Computed values

U2ScSb3As2 in No. 139 was studied in r2SCAN+rVV10, where its magnetic moment equals 0.0 μ_B/atom.